* OH-terminated monoclinic HfO2(-111) (2.3 terminal and 2.3 bridging OH nm⁻²), reaction O-H* + Hf(NMe2)4 → O-Hf(NMe2)3* + HNMe2 (Hf(NMe2)4 = tetrakis(dimethylamido)hafnium) at a full inhibitor layer of aniline (bound by aniline + OH* → C6H6N* + H2O; 4.6 per nm²), less one molecule per cell,, cell footprint 1.31 nm², gas pressure set to 10 Pa: transition-state theory on ωB97M-V//r2SCAN+rVV10 (remark: not checked against measurements; a higher saddle may lie on the way; from a constrained structure, not a true saddle; with estimated vibrations) log10(r_net / s⁻¹) per site at 150 °C, competing reactions neglected -41.6, log10(r_net / s⁻¹) per site at 250 °C, competing reactions neglected -35.3, log10(r_net / s⁻¹) per site at 350 °C, competing reactions neglected -31.0
* Cu(111) (clean surface), HfCl4 adsorbed on a full inhibitor layer of p-toluidine (bound by toluidine → C7H8N* + ½ H2; 4.0 per nm²), in-plane cell area 1.48 nm²: optB88-vdW//r2SCAN+rVV10 (remark: not checked against measurements) adsorption energy for molecular (undissociated) adsorption, negative if favorable -0.47 eV
* amorphous Al2O3 surface bearing 7.2 OH groups per nm², MoO2Cl2 adsorbed on a full inhibitor layer of trimethoxy(phenyl)silane (bound by SiPh(OMe)3 + H* → SiC8H11O2* + CH4O; 1.8 per nm²), in-plane cell area 1.11 nm²: r2SCAN+rVV10 (remark: not checked against measurements; one patch of a glass that a learned potential made; the slab has a lower form) adsorption energy for molecular (undissociated) adsorption, negative if favorable -0.85 eV
* wurtzite-phase ZnO(0001) hydroxylated to a coverage of 5.6 bridge-bonded OH per nm², reaction O-H* + Hf(NMe2)4 → O-Hf(NMe2)3* + HNMe2 (Hf(NMe2)4 = tetrakis(dimethylamido)hafnium) at a full inhibitor layer of aniline (bound by aniline + OH* → C6H6N* + H2O; 4.9 per nm²), less one molecule per cell,, cell footprint 1.44 nm², gas pressure set to 10 Pa: transition-state theory on optB88-vdW//r2SCAN+rVV10 (remark: not checked against measurements; from a constrained structure, not a true saddle; its electronic state is in doubt; the final products' energy is unknown; the polar slab has an unscreened field; with estimated vibrations) log10(r_net / s⁻¹) per site at 150 °C, competing reactions neglected -43.1, log10(r_net / s⁻¹) per site at 250 °C, competing reactions neglected -36.3, log10(r_net / s⁻¹) per site at 350 °C, competing reactions neglected -31.7
* O-terminated TiN(111) with 1 ML O on the sites of the next N layer and H on 1/3 of the O atoms, reaction O-H* + Mo(C6H6)2 → O-Mo(C6H6)(C6H6·H)*, in-plane cell area 0.93 nm²: RPBE//r2SCAN+rVV10 (remark: not checked against measurements; a structure isn't fully relaxed) reaction energy to the adsorbed products relative to the separated reactants (annealed surface) 2.04 eV
* native-oxide model for ruthenium consisting of a disordered RuO2 layer on Ru(0001) with 3.8 OH per square nanometre, reaction RuCp2 → Ru(C5H5)* + C5H5* (RuCp2 = bis(cyclopentadienyl)ruthenium), in-plane cell area 1.57 nm²: RPBE//r2SCAN+rVV10 (remark: r2SCAN+rVV10 missed its lab check on barriers; a lower path may exist; a structure isn't fully relaxed; its electronic state is in doubt; one patch of a glass that a learned potential made; the saddle may be that of another motion) surface reaction barrier starting from the adsorbed state 1.84 eV, ΔE‡ relative to the separated reactants 2.25 eV
* Ru(0001), with a quarter layer of O in hcp hollows (2×2), tricarbonyl(trimethylenemethane)ruthenium adsorbed on a full inhibitor layer of aniline (bound by aniline → C6H6N* + ½ H2; 4.0 per nm²), 1.76 nm² cell: transition-state theory on optB88-vdW//r2SCAN+rVV10 (remark: not checked against measurements; with estimated vibrations) log10 of the rate coefficient for molecular desorption in s⁻¹ at 150 °C 11.3, log10 of the rate coefficient for molecular desorption in s⁻¹ at 250 °C 12.6
* GaN(0001) with 3/4 ML OH and 1/4 ML H2O on the top-layer Ga atoms, reaction O-H* + MoF6 → O-MoF5* + HF, cell footprint 1.05 nm², gas pressure set to 10 Pa: transition-state theory on optB88-vdW//r2SCAN+rVV10 (remark: not checked against measurements; the polar slab has an unscreened field; the slab has a lower form) Arrhenius desorption energy E_des of the gaseous product, T = 250 °C 0.86 eV, log10 of the desorption rate constant of the gaseous product in s⁻¹ at 250 °C 8.8
* (110) face of molybdenum with a half monolayer of atomic oxygen adsorbed in threefold hollow positions (2×1 periodicity), tricarbonyl(trimethylenemethane)ruthenium adsorbed on a full inhibitor layer of aniline (bound by aniline → C6H6N* + ½ H2; 3.9 per nm²), less one molecule per cell,, in-plane cell area 1.82 nm²: rev-vdW-DF2//r2SCAN+rVV10 (remark: not checked against measurements) adsorption energy for molecular (undissociated) adsorption, negative if favorable -0.48 eV
* Si(100)-(2×1), with one OH and one H on each dimer, and every OH on the same side of the row, reaction Si-H* + MoCl5 → Si-Cl* + MoHCl4 at a full inhibitor layer of (dimethylamino)trimethylsilane (bound by SiMe3(NMe2) + H* → SiC3H9* + C2H7N; 3.4 per nm²), less one molecule per cell,, 1.18 nm² cell: HSE06-D3(BJ)//r2SCAN+rVV10 (remark: not checked against measurements) ΔE_rxn (separated reactants → adsorbed products) -1.10 eV, overall reaction energy, separated reactants to separated products -0.40 eV
* β-Si3N4(0001) surface with 6.0 Cl atoms and 6.0 NH groups per nm², reaction MoF6 → MoF5(Cl)* + F* (in which the surface's Si-Cl bond parts, with what it took from the surface in brackets), in-plane cell area 1.50 nm²: r2SCAN+rVV10 (remark: a product has no bond to the surface, and might desorb) F–Si bond length of the newly formed bond in the product 1.59 Å
* methylated a-SiO2 (SiOCH model) with 2.8 Si-CH3 and 1.4 OH per nm², reaction Ru(tmm)(CO)3 → Ru(tmm)(CO)2* + CO (Ru(tmm)(CO)3 = tricarbonyl(trimethylenemethane)ruthenium) at a full inhibitor layer of (tert-butyl)(dimethylamino)dimethylsilane (bound by SiMe2(tBu)(NMe2) + H* → SiC6H15* + C2H7N; 0.7 per nm²), in-plane cell area 1.45 nm²: ωB97M-V//r2SCAN+rVV10 (remark: not checked against measurements; one patch of a glass that a learned potential made; the slab may have a lower form) overall reaction energy, separated reactants to separated products 0.93 eV
* W(110) (clean surface), reaction MoCl5 → MoCl4* + Cl* at a full inhibitor layer of acetone (bound by acetone → C3H5O* + ½ H2; 4.7 per nm²), in-plane cell area 1.48 nm²: r2SCAN+rVV10 (remark: an unconfirmed saddle; the inhibitors move aside, over an unknown barrier) QTAIM charge of the reacting W atom at the transition state 0.36 e, QTAIM charge of the reacting Mo atom at the transition state 1.79 e, QTAIM charge of the reacting Cl atom at the transition state -0.63 e
* bare Ru(0001) versus β-Si3N4(0001) with 6.0 Si-H and 6.0 NH per nm², initial uptake of bis(cyclopentadienyl)ruthenium with no inhibitor, precursor pressure at the surface 10 Pa: transition-state theory on r2SCAN+rVV10 (no better than guessing on published processes) (remark: this method missed its lab check on sticking probabilities; first steps on ideal surfaces, not a film's selectivity; this approach missed its lab check on selectivity; uptake on H-terminated Si3N4 may be too low; uptake on Ru(0001) may be too high) log10 of the uptake rate on Ru(0001) over that on H-terminated Si3N4 at 150 °C 28.4, log10 of the uptake rate on Ru(0001) over that on H-terminated Si3N4 at 250 °C 23.7, log10 of the uptake rate on Ru(0001) over that on H-terminated Si3N4 at 350 °C 20.6
* Rh(111) (clean surface), reaction MoO2Cl2 → MoOCl2* + O* at a full inhibitor layer of butanethiol (bound by BuSH → C4H9S* + ½ H2; 7.0 per nm²), cell footprint 0.99 nm², gas pressure set to 10 Pa: transition-state theory on rev-vdW-DF2//r2SCAN+rVV10 (remark: not checked against measurements; an inhibitor lifts off the surface, over an unknown barrier; from a constrained structure, not a true saddle; includes a rearrangement of the surface; its electronic state is in doubt; r2SCAN+rVV10's magnetism here may be an artefact; the final products' energy is unknown; the inhibitors move aside, over an unknown barrier; with estimated vibrations) log10(r_net / s⁻¹) per site at 250 °C, competing reactions neglected -49.4, log10(r_net / s⁻¹) per site at 400 °C, competing reactions neglected -38.4, log10(r_net / s⁻¹) per site at 550 °C, competing reactions neglected -31.4
* bare TiSi2 (C54) (001), reaction C4H9S* + H2O → BuSH + OH* at a full inhibitor layer of butanethiol (bound by BuSH → C4H9S* + H*; 5.1 per nm²), in-plane cell area 1.57 nm²: r2SCAN+rVV10 (remark: the slab has a lower form) H–S separation at the saddle point for the bond that forms 1.72 Å, O–H separation at the saddle point for the bond that breaks 1.13 Å, S–Si separation at the saddle point for the bond that breaks 3.12 Å, S–Ti separation at the saddle point for the bond that breaks 2.52 Å, lower bound for the imaginary normal-mode frequency of the first-order saddle point 337 1/cm, zero-point correction to the TS energy referenced to the separated reactants -0.03 eV
* Si0.5Ge0.5(100)-2×1 surface with one hydrogen atom bonded to each end of every dimer, MoOCl4 adsorbed, in-plane cell area 1.22 nm²: transition-state theory on optB88-vdW//r2SCAN+rVV10 (remark: not checked against measurements; an electron probably moves on adsorption; one random arrangement of the alloy) activation energy of non-dissociative desorption at 250 °C (Arrhenius) 0.93 eV, log10 of the rate coefficient for molecular desorption in s⁻¹ at 150 °C 5.5, log10 of the rate coefficient for molecular desorption in s⁻¹ at 250 °C 7.6, log10 of the rate coefficient for molecular desorption in s⁻¹ at 350 °C 9.0, log10 of the rate coefficient for molecular desorption in s⁻¹ at 450 °C 10.0
* native cobalt oxide, modelled as wurtzite CoO(0001) with 5.7 bridging OH/nm², reaction O-H* + Ru(tmm)(CO)3 → O-Ru(CO)3(tmm·H)* (Ru(tmm)(CO)3 = tricarbonyl(trimethylenemethane)ruthenium) at a full inhibitor layer of butylphosphonic acid (bound by BuPO3H2 → PC4H10O3* + H*; 2.8 per nm²), less one molecule per cell,, in-plane cell area 1.40 nm²: r2SCAN+rVV10 (remark: the reference layer relaxed to a lower form) QTAIM charge of the reacting O atom at the transition state -1.22 e, QTAIM charge of the reacting H atom at the transition state 0.25 e, QTAIM charge of the reacting Ru atom at the transition state 0.96 e, QTAIM charge of the reacting C atom at the transition state -0.18 e